First-principles data

Formula & Space group & Case & Method & Remark & Result \\
\hline
AlGa3P4S12Se4 & P1 & - & GGA-PBEsol & - & mean atomic volume 23 Å³/atom \\
MoMg$_{3}$N$_{4}$ & C2/m & (100) facet, thickness t = 9.0 Å & HISS & doubtful: it includes the strain energy of another functional's geometry & surface energy γ 0.7 J m-2 \\
LaCuO3 & Pbcm & - & GGA-PBEsol & without LO-TO splitting & highest phonon wavenumber at q = 0 (without LO–TO splitting) 663 cm-1 \\
Nb$_{4}$MoTa$_{3}$Hf$_{4}$ & I4mm & - & TM & doubtful: it includes the strain energy of another functional's geometry & mixing energy relative to HfTaNb and HfMoNb in the P4/nmm structure 9.618 meV/atom \\
molybdenum mononitride & P6$_{3}$/mmc & Ge atom occupying a Mo lattice site (site 1 of 2), 1 out of 16 & HSE & - & DOS within ~0.4 eV of E$_{F}$ 0.319 states/eV per atom \\
MgRb$_{2}$ClBr$_{3}$ & Immm & (100) facet, thickness t = 10.0 Å & GGA-PBEsol & - & E$_{vac}$ − E$_{VBM}$ 5.7 eV \\
MgBaAsH & P3m1 & Ge atom occupying an As lattice site, 1 out of 9 & r²SCAN & - & substitution energy 2.3 eV \\
Os$_{2}$Sb$_{2}$TeS & P$\bar{1}$ & - & MS-PBEl & - & harmonic mean of the directional hole effective masses 0.616 m0 \\